Calculations on the Sm-Ce compound SmCe [P4/mmm, #123] with GGA-PBEsol yield an E_f of 0.16 eV/atom.
With PET-OMat-S (machine-learned potential), we obtain for the niobium molybdenum nitride NbMo5N6 [C2/m, #12] a softest optical mode frequency at q = 0 (negative if unstable) of 150.3 1/cm.